formula	symmetry	system	functional	remark	result
Sc2Rh6B	Fm-3m	-	PBEsol	-	volume per atom 13.8 Å³ per atom
BaI2O6	C2/c	La substituting for Ba, 1 in 4	r2SCAN	-	substitutional energy 0.07 eV
ordered Ga0.5Al0.5As0.5Sb0.5 (0 1 0) surface	Cm	8.0 Å slab	HSE06	-	WF 4.70 eV
Cd2O4Si	Fddd	neutral Cd antisite on the Si site (CdSi), 28-atom host supercell	rev-vdW-DF2	-	theoretical max. energy gap near EF 1.110 eV; theoretical energy gap between occupied and unoccupied states 0.044 eV
Be2Hf	Cmmm	-	PBEsol	-	density of electronic states g(E) within roughly 0.4 eV on either side of the Fermi level 0.585 states/eV per atom
Sr4Cu4SOSe2F4	I4mm	-	SCAN+rVV10	doubtful	harmonic mean of the directional hole effective masses 1.006 m_0
C2ErNi	Amm2	-	PBEsol	-	density of electronic states g(E) within roughly 0.4 eV on either side of the Fermi level 1.268 states/eV per atom; spin polarization P close to the Fermi level -81.38 %; largest local spin magnetic moment μ_spin 2.574 Bohr magnetons
RhSb2Zr6	P31m	In incorporated on the Sb sublattice (InSb), substitution level 1/6	r2SCAN	-	density of electronic states g(E) within roughly 0.4 eV on either side of the Fermi level 0.830 states/eV per atom